{"formula": "ZrNbSe4", "sg": "C2/m", "xc": "r2SCAN+rVV10", "Im ε_inter at ħω = 3 eV": 4.3, "Im ε_inter at ħω = 5 eV": 9.8}
{"formula": "hexagonal CaFe3Si2", "sg": "P63/mmc", "xc": "DFT (r2SCAN)", "Im ε_inter at ħω = 0.5 eV": 43, "Im ε_inter at ħω = 0.75 eV": 19, "Im ε_inter at ħω = 1 eV": 19, "Im ε_inter at ħω = 1.25 eV": 20, "Im ε_inter at ħω = 1.5 eV": 17, "Im ε_inter at ħω = 2 eV": 11}
{"formula": "tetragonal Ca2MgPd3Sn4", "sg": "P-4m2", "xc": "DFT (r2SCAN)", "Im ε_inter at ħω = 3 eV": 7.6, "Im ε_inter at ħω = 5 eV": 5.9}
{"formula": "Ta2Co3P", "sg": "P63/mmc", "xc": "DFT (r2SCAN)", "Im ε_inter at ħω = 3 eV": 20, "Im ε_inter at ħω = 5 eV": 12}
{"formula": "InNbS2", "sg": "P63/mmc", "xc": "DFT (r2SCAN)", "Im ε_inter at ħω = 0.5 eV": 29, "Im ε_inter at ħω = 0.75 eV": 23, "Im ε_inter at ħω = 1 eV": 20, "Im ε_inter at ħω = 1.25 eV": 15, "Im ε_inter at ħω = 1.5 eV": 11, "Im ε_inter at ħω = 2 eV": 9.6}
{"formula": "hexagonal SrZnGe", "sg": "P63/mmc", "xc": "DFT (r2SCAN)", "Im ε_inter at ħω = 3 eV": 9.0, "Im ε_inter at ħω = 5 eV": 6.6}
{"formula": "orthorhombic LaZn2Sn2", "sg": "Cmcm", "xc": "DFT (r2SCAN)", "Im ε_inter at ħω = 3 eV": 15, "Im ε_inter at ħω = 5 eV": 6.3}
{"formula": "trigonal EuCd(OH)2Cl2", "sg": "P3m1", "xc": "DFT (r2SCAN)", "Im ε_inter at ħω = 3 eV": 0.17, "Im ε_inter at ħω = 5 eV": 0.84}
{"formula": "tetragonal HfPd14Al", "sg": "P4/mmm", "xc": "DFT (r2SCAN)", "Im ε_inter at ħω = 0.5 eV": 76, "Im ε_inter at ħω = 0.75 eV": 60, "Im ε_inter at ħω = 1 eV": 45, "Im ε_inter at ħω = 1.25 eV": 32, "Im ε_inter at ħω = 1.5 eV": 28, "Im ε_inter at ħω = 2 eV": 20}
{"formula": "monoclinic PdPt2Au8", "sg": "C2/m", "xc": "DFT (r2SCAN)", "Im ε_inter at ħω = 3 eV": 10, "Im ε_inter at ħω = 5 eV": 5.1}
{"formula": "monoclinic SbP2", "sg": "C2/m", "xc": "r2SCAN+rVV10", "Im ε_inter at ħω = 3 eV": 16, "Im ε_inter at ħω = 5 eV": 13}
{"formula": "orthorhombic Ba2AuGa5", "sg": "Cmcm", "xc": "DFT (r2SCAN)", "Im ε_inter at ħω = 3 eV": 15, "Im ε_inter at ħω = 5 eV": 5.4}
{"formula": "Sr2Au4AlSn3", "sg": "P-4m2", "xc": "DFT (r2SCAN)", "Im ε_inter at ħω = 0.5 eV": 37, "Im ε_inter at ħω = 0.75 eV": 32, "Im ε_inter at ħω = 1 eV": 22, "Im ε_inter at ħω = 1.25 eV": 17, "Im ε_inter at ħω = 1.5 eV": 16, "Im ε_inter at ħω = 2 eV": 18}
{"formula": "Co2RuGa4", "sg": "I4/mmm", "xc": "DFT (r2SCAN)", "Im ε_inter at ħω = 0.5 eV": 72, "Im ε_inter at ħω = 0.75 eV": 38, "Im ε_inter at ħω = 1 eV": 34, "Im ε_inter at ħω = 1.25 eV": 25, "Im ε_inter at ħω = 1.5 eV": 26, "Im ε_inter at ħω = 2 eV": 16}
{"formula": "tetragonal Ba2Pt4InAs3", "sg": "P-4m2", "xc": "DFT (r2SCAN)", "Im ε_inter at ħω = 0.5 eV": 60, "Im ε_inter at ħω = 0.75 eV": 46, "Im ε_inter at ħω = 1 eV": 25, "Im ε_inter at ħω = 1.25 eV": 19, "Im ε_inter at ħω = 1.5 eV": 16, "Im ε_inter at ħω = 2 eV": 13}
{"formula": "rhombohedral Y4Cu3Ga", "sg": "R-3m", "xc": "DFT (r2SCAN)", "Im ε_inter at ħω = 0.5 eV": 64, "Im ε_inter at ħω = 0.75 eV": 37, "Im ε_inter at ħω = 1 eV": 22, "Im ε_inter at ħω = 1.25 eV": 16, "Im ε_inter at ħω = 1.5 eV": 12, "Im ε_inter at ħω = 2 eV": 12}
{"formula": "orthorhombic CaLaPdPt", "sg": "Amm2", "xc": "DFT (r2SCAN)", "Im ε_inter at ħω = 3 eV": 13, "Im ε_inter at ħω = 5 eV": 6.9}
{"formula": "YPdAl6", "sg": "P4/mmm", "xc": "DFT (r2SCAN)", "Im ε_inter at ħω = 0.5 eV": 42, "Im ε_inter at ħω = 0.75 eV": 40, "Im ε_inter at ħω = 1 eV": 37, "Im ε_inter at ħω = 1.25 eV": 33, "Im ε_inter at ħω = 1.5 eV": 32, "Im ε_inter at ħω = 2 eV": 27}
{"formula": "monoclinic La4Ni2Sn5", "sg": "C2/m", "xc": "DFT (r2SCAN)", "Im ε_inter at ħω = 0.5 eV": 34, "Im ε_inter at ħω = 0.75 eV": 26, "Im ε_inter at ħω = 1 eV": 25, "Im ε_inter at ħω = 1.25 eV": 22, "Im ε_inter at ħω = 1.5 eV": 23, "Im ε_inter at ħω = 2 eV": 18}
{"formula": "tetragonal Ti4VH10", "sg": "I4/m", "xc": "DFT (r2SCAN)", "Im ε_inter at ħω = 0.5 eV": 55, "Im ε_inter at ħω = 0.75 eV": 41, "Im ε_inter at ħω = 1 eV": 30, "Im ε_inter at ħω = 1.25 eV": 28, "Im ε_inter at ħω = 1.5 eV": 23, "Im ε_inter at ħω = 2 eV": 17}
{"formula": "tetragonal Ti3Pd12Ag", "sg": "P4/mmm", "xc": "DFT (r2SCAN)", "Im ε_inter at ħω = 3 eV": 24, "Im ε_inter at ħω = 5 eV": 6.1}
{"formula": "trigonal CoAuSb2", "sg": "P-3m1", "xc": "DFT (r2SCAN)", "Im ε_inter at ħω = 3 eV": 20, "Im ε_inter at ħω = 5 eV": 7.1}
{"formula": "hexagonal BaAg3Zn", "sg": "P63/mmc", "xc": "DFT (r2SCAN)", "Im ε_inter at ħω = 3 eV": 4.5, "Im ε_inter at ħω = 5 eV": 4.4}
{"formula": "tetragonal Nb2CuZn", "sg": "P4/mmm", "xc": "DFT (r2SCAN)", "Im ε_inter at ħω = 3 eV": 21, "Im ε_inter at ħω = 5 eV": 6.6}